Computed values

| Crystal | System | Method | Remark | Result |
|---|---|---|---|---|
| Ru(tmm)(CO)3 adsorbed on Ru(10-15) precovered with 8.9 CO per nm² | 1.69 nm² cell, tmm: trimethylenemethane | optB88-vdW//rev-vdW-DF2 | the same calculation in rev-vdW-DF2 missed its lab check on clean surfaces; an adsorbed state may be short-lived | surface binding energy of the adsorbate, E_b (negative if bound) -2.52 eV |
| N2* on Rh(111) with C5H5 preadsorbed at 1.9 nm⁻² | slab cell with a surface area of 1.57 nm² | RPBE//rev-vdW-DF2 | the same calculation in rev-vdW-DF2 missed its lab check on clean surfaces | surface binding energy of the adsorbate, E_b (negative if bound) -0.14 eV |
| CH3 adsorbed on Al/Ni-terminated NiAl(110) precovered with 3.2 Al(CH3) per nm² | 0.94 nm² cell | r2SCAN+rVV10//rev-vdW-DF2 | the same calculation in rev-vdW-DF2 missed its lab check on clean surfaces | surface binding energy of the adsorbate, E_b (negative if bound) -1.62 eV; ΔΔE_ads vs. clean surface (positive = weaker binding) 0.07 eV |
| O3 adsorbed on Ir(111) with a precoverage of 7.8 CO nm⁻² | slab cell with a surface area of 1.03 nm² | RPBE//rev-vdW-DF2 | the same calculation in rev-vdW-DF2 missed its lab check on clean surfaces; the layer rearranges into a higher form than its reference, and a lower one may exist; an adsorbed state may be short-lived; it may split as it lands | surface binding energy of the adsorbate, E_b (negative if bound) -0.96 eV; ΔΔE_ads vs. clean surface (positive = weaker binding) 0.78 eV |
| EtOH adsorbed on GaN(0001), with three Cl for every four top Ga atoms | molecularly adsorbed at 0.95 per nm² | RPBE-D3//r2SCAN+rVV10 | not checked against measurements; the slab has an unscreened polarization field; a bond of the surface opens | adsorption energy, negative when adsorption is favourable -0.52 eV |
| EtSH adsorbed on AlN(0001), with three F for every four top Al atoms | molecularly adsorbed at 1.00 per nm² | RPBE-D3//r2SCAN+rVV10 | not checked against measurements; the slab has an unscreened polarization field; a bond of the surface opens | adsorption energy, negative when adsorption is favourable -1.91 eV |
| H2 adsorbed on Al/Ir-terminated IrAl(110) precovered with 7.8 Cl per nm² | 1.02 nm² cell | RPBE//rev-vdW-DF2 | the same calculation in rev-vdW-DF2 missed its lab check on clean surfaces | surface binding energy of the adsorbate, E_b (negative if bound) 0.01 eV |
| CH4 adsorbed on bare Si(111), with adatoms and rest atoms (2×2) | coverage 0.65 per nm², intact | r2SCAN+rVV10 | this method missed its lab check | adsorption energy, negative when adsorption is favourable -0.19 eV |